vdW-DF gives SrNbNO₂ (I4/mcm, No. 140) an energy relative to the Ima2 phase of 66.43 meV/atom.